DFT results

crystal; space group; system; functional; result
Sn2GeSi; Pmm2; at 2 GPa; DFT (PBEsol); volume 27 Å3/atom
W2B3; Imm2, #44; -; WC; N(E) within ~0.2 eV of EF 0.266 states/eV per atom